Calculated properties

Formula	Symmetry	System	Theory	Remark	Surface energy per unit area [J m-2]	expt.
niobium	Fd3̄m	(111) face, 15.4 Å film	r2SCAN+SOC	-	2.51	Nb (Im-3m): mean surface energy = 2.1 J/m² (high temperature, printed temperature unit doubtful)
Ge₂Ti₂V	P4/mbm	(101) face, 6.2 Å film	r2SCAN	-	2.21	-
Al₆Cu₂RuW	Amm2	(010) face, 8.5 Å film	r2SCAN+SOC	doubtful: it includes the strain energy of another functional's geometry	1.47	-
GaNiZr₄	I422	(100) face, 6.7 Å film	OFR2	doubtful: it includes the strain energy of another functional's geometry	1.92	-
BaMnP₂Ru	I4̄m2	(100) face, 5.8 Å film	rMS-RPBEl	doubtful: it includes the strain energy of another functional's geometry	1.23	-
sodium carbide	Immm	(010) face, 10.8 Å film	PBEsol	-	0.53	-
Ge₆Mo₂W	Immm	(010) face, 4.1 Å film	optB88-vdW	doubtful: it includes the strain energy of another functional's geometry	1.30	-
Al₃InP₃Sb	R3m	(112̄0) face, 8.1 Å film	optPBE-vdW	doubtful: it includes the strain energy of another functional's geometry	0.72	-
F₄NiSr	Cmc2₁	(010) face, 14.3 Å film	r2SCAN	not the ground state	0.45	-
At₃CsK₂	P3̄m1	(112̄0) face, 10.4 Å film	r2SCAN+D3(BJ)-ATM+SOC	doubtful: it includes the strain energy of another functional's geometry	0.21	-
La6RhCo2	P-31m	(11-20) surface, 13.9 Å film	PET-OMat-S (machine-learned potential)	-	0.66	-
aluminum niobate	C2/c	(010) face, 5.0 Å film	r2SCAN+rVV10	-	1.88	-